Task: estimate the DFT (r2SCAN) result for Al$_{2}$InAu$_{2}$ (P6$_{3}$/mmc, #194).
Answer: size of the Al NMR quadrupolar coupling C$_{Q}$ 3.02 MHz and max. NQR freq. (Al) 0.907 MHz